Q: What does LC-ωPBE-D3(BJ)/SMD//B3LYP-D4 give for the aqueous cleavage of the Zr-O bond of Zr(OH)3-OZr(OH)3 (a cluster model of ZrO2) by acid hydrolysis with H3O⁺ (no further explicit waters, etchant at 1 mol/L, hydrolysis) (remark: this method missed its lab check; the change with temperature is unreliable; the metal has fewer neighbors than in many solids, so may react far more easily than its film; the metal may hold too few waters; with so few waters the barrier may be far off; ωB97M-V's barriers on metals are below measured ones; forms with a further bridge, which can be much lower, were left out)?
A: The log10 of the Eyring rate constant per bond (s⁻¹) at 80 °C and 1 M etchant is 4.2 and the log10 of the Eyring rate constant per bond (s⁻¹) at 160 °C and 1 M etchant is 5.8.